PbTiO3 (R3m), on the lattice of PbHfO3 | DSH | median photon energy of the optical transitions 8.037 eV
Y₂ScAlO₆ (R3̄, #148) | DFT-r2SCAN | median photon energy of the optical transitions 9.200 eV
Mg₂Sn₃ZnO₆ (Pm, #6) | HSE06+BSE | median photon energy of the optical transitions 4.563 eV
BaCaMo₂O₈ (I4̄, #82) | SCAN | median photon energy of the optical transitions 8.098 eV
Na₂TeF₆ (P3̄1m, #162), ordered, space group P3̄1m, 33% unlike pairs | DFT-HSE06 | median photon energy of the optical transitions 7.293 eV
orthorhombic PbO, +2% [010] uniaxial strain, lateral dimensions fixed | r2SCAN+rVV10 | median photon energy of the optical transitions 5.308 eV | E_strain 0.700 meV per atom | uniaxial stress (+ tensile, − compressive) 0.912 GPa
Cs₂LiRhF₆ (Fm3̄m, #225), lattice fixed to that of Rb₂LiRhF₆ | DFT-PBEsol | median photon energy of the optical transitions 11.66 eV
HgTe (P3221), -3.6% uniaxial strain along [0001], other dimensions held | HSE06+BSE | median photon energy of the optical transitions 2.958 eV
Sr₂CaAsPO₈ (R3m, #160) | DFT-r2SCAN | median photon energy of the optical transitions 11.61 eV
Ca₂CdZnSe₄ (Pmm2, #25) | r2SCAN50 | median photon energy of the optical transitions 8.846 eV
Cu₂AlBS₄ (Aem2, #39) | DSH | median photon energy of the optical transitions 7.448 eV
kesterite Cu₂ZnGeS₄, -2% uniaxial deformation along [110] | DFT-r2SCAN | median photon energy of the optical transitions 5.100 eV | E_strain 2.556 meV per atom | uniaxial stress (+ tensile, − compressive) -2.108 GPa